We ran r2SCAN+SOC on V$_\text{Hf}^{0}$ in a sheet of TaHf$_2$Se$_6$ (supercell size: 27 atoms) (remark: doubtful) and found that its WF is 5.88 eV.
When a (100)-oriented GaIr$_2$YSi surface (space group P4/nmm) (10.2 Å thin film) is calculated with HSE06, the WF is 4.13 eV.
When a (010)-oriented Y$_6$SbTe$_3$S$_2$ surface (space group C2/m) (18.5 Å thin film) is calculated with HISS, the WF is 2.83 eV.
We ran PBEsol on a film, in (010) orientation, of GaFeSc$_4$ (~12 Å thick, indexed on the ordered crystal's axes, outermost Sc replaced by Ti) and found that its WF is 3.73 eV.
We ran PBEsol on a film, in (110) orientation, of In$_2$Sc$_3$Mg (approx. thickness 8 Å, Ga instead of the outermost In) and found that its WF is 3.76 eV.
We ran PBEsol on a (0001) film of V2Ru (about 13 Å thick ({111} on the underlying cubic axes), with Nb for the outermost V) and found that its WF is 3.52 eV.
When a film, in (100) orientation, of MoB (around 8 Å in thickness) is calculated with PBEsol, the WF is 4.44 eV.
When a (10-11)-oriented Zr$_3$O$_2$ surface (space group R-3c) (9.2 Å thin film) is calculated with PBEsol, the WF is 2.96 eV.
We ran HISS on a film, in (100) orientation, of CoIr$_2$Ru (~8 Å thick ({110} of the parent tetragonal lattice), outermost Ru replaced by Ni) (remark: doubtful) and found that its WF is 4.65 eV.
We ran HISS on a (0001)-oriented Ga$_3$Cu$_3$Rh surface (space group P6$_3$/m) (6.2 Å thin film) and found that its WF is 4.73 eV.
We ran HSE06 on a (100)-oriented AlZn$_7$ surface (space group I4/mmm) (5.8 Å thin film) and found that its WF is 4.29 eV.
When a film, in (010) orientation, of CuY$_2$Te (with a thickness of about 11 Å, orientation given in the ordered crystal's own axes) is calculated with PBEsol, the WF is 3.84 eV.
When the (11-20) surface of TiGe2 (space group P6222) (10.6 Å film) is calculated with r2SCAN, the WF is 3.99 eV.
We ran HISS on a (100)-oriented CuRh$_3$Mg$_4$ surface (space group I4/mmm) (10.9 Å thin film) and found that its WF is 4.08 eV.
We ran r2SCAN+rVV10 on the (110) surface of Ta4W4Mo3 (space group C2/m) (8.9 Å film) and found that its WF is 4.70 eV.
When a (101)-oriented Cu$_2$PSe$_4$ surface (space group I-42m) (9.7 Å thin film) is calculated with MS-B86bl, the WF is 5.29 eV.
We ran PBEsol on a two-dimensional (2D) nanosheet of ordered Hf$_{0.75}$Zr$_{0.25}$Se$_{0.25}$Te$_{1.75}$ and found that its WF is 4.85 eV.
When the (010) surface of HfPdSi2 (space group Pmc21) (13.9 Å film) is calculated with HSE06, the WF is 3.38 eV.
We ran HSE06 on a (101)-oriented IrFe$_5$ surface (space group P4/mmm) (8.0 Å thin film) and found that its WF is 3.92 eV.
We ran PBEsol on the (110) surface of Ta3TiVC5 (space group I4mm) (6.6 Å film) and found that its WF is 3.65 eV.
We ran HSE06 on a (010)-oriented In$_5$Rh$_6$La surface (space group Cmmm) (13.6 Å thin film) and found that its WF is 4.51 eV.
We ran LDA on the (110) surface of Ti2CrCo (space group P4/mmm) (8.4 Å film) and found that its WF is 4.29 eV.
We ran r2SCAN on a (010)-oriented Ni$_5$Ir surface (space group Amm2) (5.1 Å thin film) and found that its WF is 4.45 eV.
When a (001)-oriented Mn$_2$Ti$_7$ surface (space group C2/m) (17.9 Å thin film) is calculated with PBEsol, the WF is 3.69 eV.
We ran PBEsol on a (11-20)-oriented Zr$_2$B surface (space group R3m) (6.3 Å thin film) (remark: doubtful: the cells may differ in a second way, such as a distortion that only some of them made, so their differences needn't come from the stated change) and found that its WF is 3.29 eV.
When a (110)-oriented Co$_2$La$_4$Mg$_3$ surface (space group P2/m) (13.2 Å thin film) is calculated with r2SCAN, the WF is 2.77 eV.
We ran PBEsol on a (11-20)-oriented InAu$_4$Sc$_2$Mg surface (space group R-3m) (11.7 Å thin film) and found that its WF is 4.06 eV.
We ran optB88-vdW on a (10-10)-oriented SnPd surface (space group P6$_3$/mmc) (7.1 Å thin film) and found that its WF is 4.37 eV.
We ran r2SCAN+SOC on a (111)-oriented In$_2$La$_6$N surface (space group Fm-3m) (11.6 Å thin film) and found that its WF is 3.01 eV.
We ran PBEsol on a (100)-oriented NiLaGe surface (space group P4/nmm) (8.4 Å thin film) and found that its WF is 2.91 eV.
When the (100) surface of HfZrAs2S2 (space group Imm2) (5.3 Å film) is calculated with r2SCAN, the WF is 3.52 eV.
We ran r2SCAN on the (010) surface of Y6Sb5Se (space group C2/m) (12.8 Å film) and found that its WF is 3.88 eV.